Calculated properties

At the r2SCAN level, cleavage through a sheet of S on Ir sites in the (111) plane of Ir (Fm3̄m, no. 225) (1 S per 4 primitive in-plane unit cells (planar density 3.91 × 10¹⁴ cm⁻²), electrically neutral cell, cleaved between layers initially 2.22 Å apart, S on the relaxed fracture surface) shows a net Bader charge of sulfur of -0.28 e, a shortest S-Ir interatomic distance of 2.208 angstrom and a height h_S above the highest host surface atom of 1.16 angstrom.